- Pt6Ge3Si in C2/m, neutral Pt-on-Ge antisite (8-fold site), 30-atom cell: HSE06 electronic DOS in a window of about ±0.4 eV centered on the Fermi energy 0.261 states/eV per atom
- (10-10)-oriented La<sub>6</sub>In<sub>2</sub>Sb surface in No. 189, 15.1 Å thick film: r2SCAN electronic DOS in a window of about ±0.2 eV centered on the Fermi energy 1.431 states/eV per atom